Calculated properties

Pd diffusion along the coincidence interface of Cu(111) with N-terminated TiN(111), matched at 4:3 surface cells, rotated by 30°, TiN strained by -2.4% and -2.4% by DFT (PBEsol) (remark: the same calculation in r2SCAN missed its lab check; an idealized interface) => migration energy of the substitutional palladium–copper vacancy complex along [-101] 1.28 eV, migration energy of the substitutional palladium–copper vacancy complex along [1-21] 1.28 eV
bulk diffusion of Pd in Cu by DFT (PBEsol) (remark: the same calculation in r2SCAN missed its lab check) => energy barrier for migration of the pair formed by Pd on a Cu site and a Cu vacancy 0.98 eV